ZnRh6Mg5 (Immm, orthorhombic)
functional: DFT-r2SCAN
Rh 4d orbital occupancy per atom: 8.8
EF-referenced center of mass of the occupied Rh 4d partial DOS: -1.76 eV
Zn 3d orbital occupancy per atom: 10
EF-referenced center of mass of the occupied Zn 3d partial DOS: -6.57 eV

Al2Zn2YCa (P-3m1, trigonal)
functional: DFT-r2SCAN
ε1 at 633 nm: -2.2
ε2 at 633 nm: 14